First-principles data

At the transition-state theory on optB88-vdW//r2SCAN+rVV10 level, the reaction O-[C4H12NSi]* + MoO2Cl2 → O-MoOCl2(O[C4H12NSi])* at a full inhibitor layer of bis(dimethylamino)dimethylsilane (bound by SiMe2(NMe2)2 + H* → SiC4H12N* + C2H7N; 2.1 per nm²), less one molecule per cell, on amorphous SiO2 film surface with an areal OH density of 4.1/nm² (in-plane cell area 1.45 nm², pressure of the gas 10 Pa) (remark: not checked against measurements; from a constrained structure, not a true saddle; one patch of a glass that a learned potential made; the product can fall back, so it assumes a further step that takes 1 s; the reference layer relaxed to a lower form; the slab has a lower form; with estimated vibrations) shows a log10 of the net rate per site in s⁻¹, ignoring competing reactions (250 °C) of -9.6, a log10 of the net rate per site in s⁻¹, ignoring competing reactions (400 °C) of -10.4 and a log10 of the net rate per site in s⁻¹, ignoring competing reactions (550 °C) of -11.1.
According to transition-state theory on optB88-vdW//r2SCAN+rVV10, the reaction N-H* + Ru(EtCp)(NC4H4) → N-Ru(EtCp)* + pyrrole (Ru(EtCp)(NC4H4) = (ethylcyclopentadienyl)(pyrrolyl)ruthenium) at a full inhibitor layer of acetic acid (bound by AcOH + NH2* → C2H3O2* + NH3; 4.3 per nm²), less one molecule per cell, on amorphous Si3N4, surface groups: 4.3 NH2/nm² + 4.3 NH/nm² (in-plane cell area 1.16 nm², pressure of the gas 10 Pa) (remark: not checked against measurements; its edge-sharing tetrahedra may be unusually reactive; one patch of a glass that a learned potential made; the slab has a lower form; with estimated vibrations) has a log10 of the net rate per site in s⁻¹, ignoring competing reactions (150 °C) of -17.8, a log10 of the net rate per site in s⁻¹, ignoring competing reactions (250 °C) of -13.5 and a log10 of the net rate per site in s⁻¹, ignoring competing reactions (350 °C) of -10.8.
According to transition-state theory on rev-vdW-DF2//r2SCAN+rVV10, the reaction [CH3O3S]* + MoCl5 → Cl* + [CH3O3S]MoCl4 at a full inhibitor layer of methanesulfonic acid (bound by MeSO3H + OH* → CH3SO3* + H2O; 3.6 per nm²) on amorphous Al2O3 with 7.2 OH per nm² (1.11 nm² cell, gas at 10 Pa) (remark: not checked against measurements; from a constrained structure, not a true saddle; in the adsorbed product the ligand only bridges to the surface; one patch of a glass that a learned potential made; the slab has a lower form; the true top may be higher; with estimated vibrations) has a log10 of the net rate per site in s⁻¹, ignoring competing reactions (250 °C) of -6.7, a log10 of the net rate per site in s⁻¹, ignoring competing reactions (400 °C) of -5.7 and a log10 of the net rate per site in s⁻¹, ignoring competing reactions (550 °C) of -5.1.
At the transition-state theory on r2SCAN+rVV10 level, the reaction C6H6N* + H* → aniline at a full inhibitor layer of aniline (bound by aniline + OH* → C6H6N* + H2O; 4.2 per nm²) on amorphous HfO2 film surface with an areal OH density of 6.7/nm² (surface cell area 1.19 nm²) (remark: this method missed its lab check on layers' densities and losses; a higher saddle may lie on the way; an unconfirmed saddle; one patch of a glass that a learned potential made; other bonds change too; the loss may only thin the layer; with estimated vibrations) shows a log10 of the net rate per site in s⁻¹, ignoring competing reactions (150 °C) of 1.7, a log10 of the net rate per site in s⁻¹, ignoring competing reactions (250 °C) of 4.8, a log10 of the net rate per site in s⁻¹, ignoring competing reactions (350 °C) of 6.9 and a log10 of the net rate per site in s⁻¹, ignoring competing reactions (450 °C) of 8.2.
At the transition-state theory on optB88-vdW//r2SCAN+rVV10 level, the reaction HfCl4 → HfCl3* + Cl* at a full inhibitor layer of 2,2,6,6-tetramethyl-3,5-heptanedione (enol) (bound by Hthd → C11H19O2* + ½ H2; 1.3 per nm²), less one molecule per cell, on bare W(110) (1.48 nm² cell, gas at 10 Pa) (remark: not checked against measurements; the product can fall back, so it assumes a further step that takes 1 s; with estimated vibrations) shows a log10 of the net rate per site in s⁻¹, ignoring competing reactions (150 °C) of -2.0, a log10 of the net rate per site in s⁻¹, ignoring competing reactions (250 °C) of -1.5 and a log10 of the net rate per site in s⁻¹, ignoring competing reactions (350 °C) of -1.2.
According to transition-state theory on optB88-vdW//r2SCAN+rVV10, the reaction Hf(NMe2)4 → C8H23HfN4* + H* (by C-H scission; Hf(NMe2)4 = tetrakis(dimethylamido)hafnium) at a full inhibitor layer of 2,2,6,6-tetramethyl-3,5-heptanedione (enol) (bound by Hthd → C11H19O2* + ½ H2; 1.9 per nm²), less one molecule per cell, on clean (0001) surface of ruthenium (in-plane cell area 1.57 nm², pressure of the gas 10 Pa) (remark: not checked against measurements; assumes that the H is carried off; with estimated vibrations) has a log10 of the net rate per site in s⁻¹, ignoring competing reactions (150 °C) of 4.1, a log10 of the net rate per site in s⁻¹, ignoring competing reactions (250 °C) of 3.4 and a log10 of the net rate per site in s⁻¹, ignoring competing reactions (350 °C) of 1.9.
At the transition-state theory on rev-vdW-DF2//r2SCAN+rVV10 level, the reaction butanal → C4H7O* + H* (as an enolate) on Cu2O(100) with 5.6 bridging OH per nm² (a model of copper's native oxide) (1.43 nm² cell, gas at 10 Pa) (remark: this method missed its lab check on sticking probabilities; a by-product's leaving isn't counted; a lower path may exist; the product can fall back, so it assumes a further step that takes 1 s; with estimated vibrations) shows a log10 of the net rate per site in s⁻¹, ignoring competing reactions (150 °C) of -12.6, a log10 of the net rate per site in s⁻¹, ignoring competing reactions (250 °C) of -12.9, a log10 of the net rate per site in s⁻¹, ignoring competing reactions (350 °C) of -13.2 and a log10 of the net rate per site in s⁻¹, ignoring competing reactions (450 °C) of -13.3.
At the transition-state theory on r2SCAN+rVV10 level, the reaction [C2H5O]* + MoOCl4 → Cl* + [C2H5O]MoOCl3 at a full inhibitor layer of ethanol (bound by EtOH → C2H5O* + ½ H2; 6.7 per nm²) on clean TiN(100) (in-plane cell area 1.78 nm², pressure of the gas 10 Pa) (remark: not checked against measurements; each molecule is taken to wait as the bound ion; from a constrained structure, not a true saddle; the adsorbed precursor is ionized, so this holds only at about one per cell; with estimated vibrations) shows a log10 of the net rate per site in s⁻¹, ignoring competing reactions (250 °C) of -7.3, a log10 of the net rate per site in s⁻¹, ignoring competing reactions (400 °C) of -3.7 and a log10 of the net rate per site in s⁻¹, ignoring competing reactions (550 °C) of -3.1.